When a (001)-oriented cubic Co surface (Fm-3m) (8.7 Å film) is calculated with PBEsol, the magnetic moment is 1.69 μB per atom.
When a (100)-oriented tetragonal Co2NiCu surface (I4/mmm) (3.4 Å film) is calculated with PBE, the magnetic moment is 1.07 μB per atom.
We ran PBE on a (110)-oriented B2 CoFe surface (6.0 Å film) and found that its magnetic moment is 2.27 μB per atom.
We ran PBEsol on a (110)-oriented Heusler Co2MnGa surface (Fm-3m) (4.0 Å film) (remark: doubtful) and found that its magnetic moment is 1.46 μB per atom.
We ran PBEsol on a (110)-oriented tetragonal Fe3MnPtNi surface (P4mm) (3.6 Å film) and found that its magnetic moment is 2.29 μB per atom.
When a sheet of TiVTe4 (P2/m) (2 layers) is calculated with rVV10, the magnetic moment is 0.23 μB per atom.
When hexagonal Fe6Sn2GeSi3 (P-6m2) is calculated with WC, the magnetic moment is 0.51 μB per atom.
Experimentally, Ni (Fm-3m) has a saturation moment per atom of 0.616 μB (extrapolated to 0 K). We ran LDA on Ni (Fm-3m) and found that its magnetic moment is 0.64 μB per atom.
When rhombohedral ScLa2FeO6 (R-3) is calculated with PBEsol (remark: not the ground state; doubtful), the magnetic moment is 0.50 μB per atom.
We ran LDA on trigonal TiMo3C2N2 (P3m1) and found that its magnetic moment is 0.00 μB per atom.
When monoclinic Fe3Ni5B4 (Pm) is calculated with LDA, the magnetic moment is 0.48 μB per atom.
When orthorhombic Sr2SbVO6 (Amm2) is calculated with PBEsol, the magnetic moment is 0.07 μB per atom.
We ran PBEsol on the (100) surface of CuSnO2 (I4mm) (3.8 Å film) and found that its magnetic moment is 0.00 μB per atom.
We ran r2SCAN on a (110) film of Mo (about 9 Å thick, with Fe for the outermost Mo) and found that its magnetic moment is 1.41 μB per atom.
When orthorhombic FeCoB (Ima2) is calculated with PBE, the magnetic moment is 1.07 μB per atom.
We ran LDA on Fe2Pd3Pt3 (Fmm2) and found that its magnetic moment is 0.97 μB per atom.
We ran PBEsol on rhombohedral MnCu (R-3m) (remark: not the ground state) and found that its magnetic moment is 1.35 μB per atom.
In experiments on Mn3Ga (D022, I4/mmm), the saturation moment per atom is 0.26 μB. We ran LDA on hexagonal Mn3Ga (P6_3/mmc) and found that its magnetic moment is 0.57 μB per atom.
We ran PBE on a (100)-oriented tetragonal HfCoNiSi2 surface (I-4m2) (5.6 Å film) and found that its magnetic moment is 0.03 μB per atom.
When orthorhombic WTiO4 (Imm2) is calculated with PBE, the magnetic moment is 0.26 μB per atom.
When orthorhombic Pd4Co2Si3 (Amm2) is calculated with PBEsol, the magnetic moment is 0.09 μB per atom.
When monoclinic FeMoSi2 (P2_1) is calculated with PBEsol, the magnetic moment is 0.07 μB per atom.
When monoclinic VSn2S3Se3 (Cm) is calculated with PBE+D3(BJ), the magnetic moment is 0.11 μB per atom.
We ran r2SCAN on hexagonal CaMg9Fe2 (P6/mmm) and found that its magnetic moment is 0.36 μB per atom.
When a (110)-oriented cubic EuB6 surface (Pm-3m) (5.8 Å film) is calculated with r2SCAN+rVV10, the magnetic moment is 0.98 μB per atom.
We ran LDA on a 2D slab of orthorhombic Ni2PClBr2 (Pmm2) (1 layer) and found that its magnetic moment is 0.18 μB per atom.
We ran r2SCAN on the (001) surface of CoAl (C2/m) (15.5 Å film) and found that its magnetic moment is 0.47 μB per atom.
We ran PW91 on a (110)-oriented tetragonal CoFe3 surface (P4/mmm) (7.9 Å film) and found that its magnetic moment is 2.42 μB per atom.
When TiNbO4 (I-4m2) is calculated with PBEsol, the magnetic moment is 0.09 μB per atom.
When MnTiI6 (R3) is calculated with PBE, the magnetic moment is 0.62 μB per atom.
When a (110)-oriented CsCl-type FeRh surface (10.6 Å film) is calculated with PBE, the magnetic moment is 2.14 μB per atom.
We ran HSE06 on a (11-20)-oriented trigonal CdMnTe2 surface (P3m1) (6.8 Å film) (remark: not the ground state) and found that its magnetic moment is 1.25 μB per atom.